DFT results

Task: estimate the r2SCAN meta-GGA result for the (102) surface of BaAgSeF in P4/nmm (ending in AgF over Se).
Answer: specific surface energy 0.5 J/m2

Task: estimate the r²SCAN+U result for the (010) surface of monoclinic WO₂ (O termination above O and W).
Answer: specific surface energy 1.7 J/m2

Task: estimate the r2SCAN meta-GGA result for the (0001) surface of Co2AlSi2 in P-3m1 (ending in Si over Co).
Answer: specific surface energy 1.8 J/m2

Task: estimate the r2SCAN meta-GGA result for the (10-10) surface of Y3CuSnS7 in P63 (ending in S over S and Y).
Answer: specific surface energy 0.6 J/m2

Q: What does r2SCAN meta-GGA give for the (001) surface of tetragonal FeMoTa₄ in P4/mmm (a half-occupied layer of Fe termination above Ta)?
A: The specific surface energy is 2.9 J/m2.

Q: What does r2SCAN meta-GGA give for the (001) surface of triclinic Sn₅O₁₀P₂ in P1̄ (O termination above O and P)?
A: The specific surface energy is 0.3 J/m2.

Task: estimate the r²SCAN+rVV10 result for the (401̄) surface of monoclinic Sn₂Au₃Sb₂ in C2/m (Sn termination above Au).
Answer: specific surface energy 0.7 J/m2

Task: estimate the r2SCAN meta-GGA result for the (10-10) surface of ScRuSi in P-62m (ending in Sc over Si).
Answer: specific surface energy 2.3 J/m2